At the r2SCAN level, Cu1 Zn3 [Pmm2] shows a shear modulus μ of 56.9 GPa, a Young's modulus of 146 GPa, a Poisson's ratio of 0.29, a ρ$_{calc}$ of 8.19 g/cm^3, a bulk modulus of elasticity of 114 GPa and an elastic anisotropy index Aᵁ of 0.15.
According to r²SCAN+rVV10, Eu1 I2 [Pnma] has a shear modulus μ of 10.4 GPa, a Young's modulus of 26.7 GPa, a Poisson's ratio of 0.28, a ρ$_{calc}$ of 5.53 g/cm^3, a bulk modulus of elasticity of 19.9 GPa and an elastic anisotropy index Aᵁ of 0.48. Experiment gives Eu1 I2 (phase not stated) a density of 5.5 g/cm³ (298 K).
At the r2SCAN level, Ir5 Mn1 [P2/m] shows a shear modulus μ of 194 GPa, a Young's modulus of 483 GPa, a Poisson's ratio of 0.24, a ρ$_{calc}$ of 20 g/cm^3, a bulk modulus of elasticity of 312 GPa and an elastic anisotropy index Aᵁ of 0.31.
At the r2SCAN level, B6 Co21 In2 [Fm$\bar{3}$m] shows a shear modulus μ of 71.3 GPa, a Young's modulus of 192 GPa, a Poisson's ratio of 0.34, a ρ$_{calc}$ of 8.70 g/cm^3, a bulk modulus of elasticity of 202 GPa and an elastic anisotropy index Aᵁ of 0.37.
According to r2SCAN, HfTi4N [C2/c] has a shear modulus μ of 74.1 GPa, a Young's modulus of 189 GPa, a Poisson's ratio of 0.28, a ρ$_{calc}$ of 6.72 g/cm^3, a bulk modulus of elasticity of 141 GPa and an elastic anisotropy index Aᵁ of 0.25.
At the r2SCAN level, Sc6C2OS3 [C2/m] shows a shear modulus μ of 95.9 GPa, a Young's modulus of 232 GPa, a Poisson's ratio of 0.21, a ρ$_{calc}$ of 3.79 g/cm^3, a bulk modulus of elasticity of 134 GPa and an elastic anisotropy index Aᵁ of 0.06.
At the r²SCAN+rVV10 level, Cl4 Cs1 O1 V1 [C2] shows a shear modulus μ of 6.9 GPa, a Young's modulus of 17.7 GPa, a Poisson's ratio of 0.29, a ρ$_{calc}$ of 3.10 g/cm^3, a bulk modulus of elasticity of 13.6 GPa and an elastic anisotropy index Aᵁ of 3.3.
At the r2SCAN level, B4 Ho1 Mo1 [Pbam] shows a shear modulus μ of 202 GPa, a Young's modulus of 467 GPa, a Poisson's ratio of 0.15, a ρ$_{calc}$ of 8.04 g/cm^3, a bulk modulus of elasticity of 225 GPa and an elastic anisotropy index Aᵁ of 0.05.